{"compound": "gas-phase DEA channel CH2(SiH3)2 + e⁻ → CH2SiH3 + SiH3⁻", "system": "parent molecule: 1,3-disilapropane", "method": "PBE0-D3(BJ)//ωB97X-D3(BJ)", "remark": "not checked against measurements", "thermodynamic energy threshold E_thr at 0 K [eV]": 2.28}
{"compound": "van der Waals stack of 4 MoS2 monolayers in AbA/CaC/BcB/CbC registry", "system": "stacking written from the bottom layer up, anion sites capitalized", "method": "LDA", "remark": "not checked against measurements", "change in average atomic-site electrostatic potential from layer 1 to layer 2 (numbered from the bottom up) [mV]": 96.2, "change in average atomic-site electrostatic potential from layer 2 to layer 3 (numbered from the bottom up) [mV]": 80.8, "change in average atomic-site electrostatic potential from layer 3 to layer 4 (numbered from the bottom up) [mV]": -13.7}
{"compound": "the reaction SiH2CH3* → CH3* + SiH2* on Si-terminated CoSi2(111)", "method": "rev-vdW-DF2", "remark": "not checked against measurements", "energy change of the surface reaction, each species adsorbed on its own [eV]": -0.04}
{"compound": "pristine α-Al2O3(0001)", "system": "surface O atom (bonded to 3 Al, and to Si of the adsorbate; 0.1 Å above the adsorbate-free surface's top heavy atom) beside the adsorbed product of the step SiMe3Cl → SiMe3* + Cl*, adsorbate coverage of 0.73 per nm²", "method": "PBEsol ΔSCF on r2SCAN+rVV10 geometries", "remark": "its lab check passed, but had no case like this; the product may have lower forms", "oxygen 1s ionisation energy referred to the adsorbate-free surface's vacuum level after calibration against a single measured line [eV]": 536.89, "O 1s relative binding energy (substrate line set to zero) [eV]": 1.42}
{"compound": "dissociative electron attachment to gas-phase NHCl2 giving NCl2⁻ (a weakly bound complex of fragments) + H", "method": "CCSD(T)//ωB97X-D3(BJ)", "remark": "not checked against measurements", "thermodynamic energy threshold E_thr at 0 K [eV]": 1.26}
{"compound": "gaseous CoCl(AsH3)", "system": "name: (arsine)chlorocobalt", "method": "ωB97M-V//ωB97X-D3(BJ)", "remark": "not checked against measurements", "adiabatic ionization energy [eV]": 7.62}
{"compound": "zinc blende SiGe", "system": "complex of the F interstitial and a missing Ge atom, an ordered alloy, charge -2, spin 1/2, about Cs symmetry, nucleus: Si with 4 Ge at 2.40 to 2.42 Å, 6.27 Å from the atom with the most spin, mean of 2 alike", "method": "r2SCAN on HSE06 geometries", "Voronoi spin population of the atom [electrons]": 0.018}
{"compound": "Mg substituting for Cu at the (101)[010] symmetric tilt grain boundary in θ-CuAl2", "system": "4.34 solute atoms per nm²", "method": "LAK + Landauer transport", "remark": "the same calculation in r2SCAN missed its lab check on pure metals' clean boundaries; a lower structure of the clean boundary exists; the solute changed the boundary's structure; may not be converged", "excess specific resistance relative to the clean boundary [fΩ m²]": 0.175, "area-normalized resistance [fΩ m²]": 0.852, "mean electron reflectance [%]": 44.9, "Landauer G/A [×10¹⁵ S/m²]": 0.5272}
{"compound": "elementary step MoOBr4* → MoBr4* + O* on Si-terminated MoSi2(10-11) (hexagonal phase)", "method": "harmonic transition-state theory on rev-vdW-DF2", "remark": "this method missed its lab check on barriers; the surface itself rearranges; only an estimate, as no saddle converged; further bonds break past the saddle", "lg(k_fwd/s⁻¹) at 200 °C": 8.8, "lg(k_fwd/s⁻¹) at 300 °C": 9.6, "lg(k_fwd/s⁻¹) at 400 °C": 10.1, "log10 of the reverse rate constant in s⁻¹ at 300 °C, per site at unit coverages": 3.9}
{"compound": "borophosphosilicate glass (Si28B6P4O75, B:P:Si = 3:2:14)", "system": "one CO2 molecule, one cell's bottleneck, ring composition 8 Si, 1 B, 2 P, 11 O, center 1.85 Å from the nearest unperturbed host atom, shortest guest–host distance 2.52 Å (C–O)", "method": "transition-state theory on r2SCAN+rVV10", "remark": "not checked against measurements; the glass is a bond-switching model; may hold only below about 10^4 Pa; uncertain by an order of magnitude or more; a real film may be far more permeable", "cell-specific log10 permeability (mol/(m s Pa), dilute gas, T = 25 °C)": -21.7}
{"compound": "monoclinic HfO2", "space_group": "P2_1/c", "system": "complex of the N interstitial and Hf-site Nb, charge +4, C1 symmetry, local vibrational mode: the 2nd highest of 2", "method": "HSE06 at r2SCAN's lattice", "remark": "its lab check passed, but had no case like this; may lie within the host's longitudinal optical band", "ω_harm [cm^-1]": 946}
{"compound": "decomposition of surface-bound SiCl2CH3 to surface-bound SiClCH3 and chlorine adatom on W(110)", "method": "optB88-vdW//rev-vdW-DF2", "remark": "the same calculation in rev-vdW-DF2 missed its lab check; further bonds break past the saddle", "forward activation barrier from the adsorbed reactant [eV]": 0.07}
{"compound": "the gas-phase dissociative electron attachment e⁻ + ZrCl3(NHtBu) → ZrCl2(NHtBu)⁻ + Cl", "method": "ωB97M-V//ωB97X-D3(BJ)", "remark": "not checked against measurements", "thermodynamic energy threshold E_thr at 0 K [eV]": 4.16}
{"compound": "bare Cu(111) slab", "system": "HfCl4 adsorbed on a full inhibitor layer of pivalic acid (bound by tBuCOOH → C5H9O2* + ½ H2; 3.4 per nm²), less one molecule per cell,, 1.48 nm² supercell, gas pressure 10 Pa", "method": "transition-state theory on optB88-vdW//r2SCAN+rVV10", "remark": "not checked against measurements; the inhibitors move aside, over an unknown barrier; with estimated vibrations", "log₁₀ of the equilibrium fractional surface coverage of the undissociated molecule at 250 °C, reactions excluded": 0.0}
{"compound": "Mo(110) (clean surface)", "system": "F atom (bonded to C, and to Mo of the surface; F-C 1.45 Å, F-surface Mo 2.34 Å; one of 2 alike) of intact adsorbed hexafluorobutadiene, adsorbate coverage of 0.89 per nm²", "method": "r2SCAN ΔSCF on r2SCAN+rVV10 geometries", "remark": "not checked against measurements; at best metastable, as a reacted form is lower", "F 1s binding energy shift relative to F bonded to C in gas-phase C4F6 (1.31 Å from its heavy neighbor), with the adsorbate-free surface's work function added [eV]": -4.29, "initial-state part of the F 1s shift (relative to F bonded to C in gaseous C4F6, 1.31 Å from its heavy neighbour, after adding the adsorbate-free surface's work function) [eV]": -0.77, "final-state (screening) part of the F 1s shift (relative to F bonded to C in gaseous C4F6, 1.31 Å from its heavy neighbour, after adding the adsorbate-free surface's work function) [eV]": -3.52}
{"compound": "a-InGaZnO (In:Ga:Zn = 3:1:1)", "system": "O atom (bonded to 3 In; 3.43 Å from the defect) at an O vacancy (charge 0; the missing O was bonded to 3 In and 1 Ga; nearest metals In at 1.7 Å, Ga at 1.7 Å, In at 2.6 Å, In at 2.8 Å and In at 3.5 Å)", "method": "LAK on r2SCAN geometries", "remark": "such values missed their lab check; a learned potential made the glass", "¹⁷O C_Q [MHz]": 5.31}